α-cristobalite SiO2(101) with 4.9 single silanols per nm², band of the O-H stretch of hydrogen-bonded OH bonded to Si (one mode per cell) at the reacting site after the step O-SiMe3* + MgCp2 → O-Mg(C5H5)* + Si(C5H5)Me3 (earlier: SiMe3(NMe2) binds at O-H and loses NMe2 as HNMe2), 1.6 nm² cell by r2SCAN+rVV10 (remark: not checked against measurements; the product may have lower forms) => absolute IR intensity A per cell (E-field perpendicular to the surface) 3.6 km/mol